Task: estimate the PBEsol on rescaled r2SCAN geometries result for F trapped at a vacancy in Nb (Im-3m) (remark: not checked against measurements).
Answer: common logarithm of the vacancy content per matrix atom that puts half of the F in F–vacancy complexes at 100 °C -25.3, common logarithm of the vacancy content per matrix atom that puts half of the F in F–vacancy complexes at 400 °C -14.2 and common logarithm of the vacancy content per matrix atom that puts half of the F in F–vacancy complexes at 800 °C -9.1